Simulation summary

GW (G₀W₀@PBE) gives orthorhombic HfO4Si (Cmmm) a calculated bandgap of 3.85 eV. Measurements on HfO4Si (amorphous) find a band gap of 6.0 eV. PBEsol predicts that ZrSiC2 (R3m) has a volume of 13.2 Å3/atom. PBEsol predicts that hexagonal CORu2 (P-6m2) has a volume of 10.0 Å3/atom. vdW-DF-C09 predicts that Heusler ZrCo2Sn (Fm-3m) (remark: doubtful: the smearing may have much effect on the result) has an electronic DOS in a window of about ±0.2 eV centered on the Fermi energy of 0.582 states/eV per atom, a mean carrier speed at the Fermi energy of 2.422 10⁵ m/s, a spin polarisation near the Fermi level of -11.66 % and a largest local magnetic moment (spin contribution) of 0.904 μB.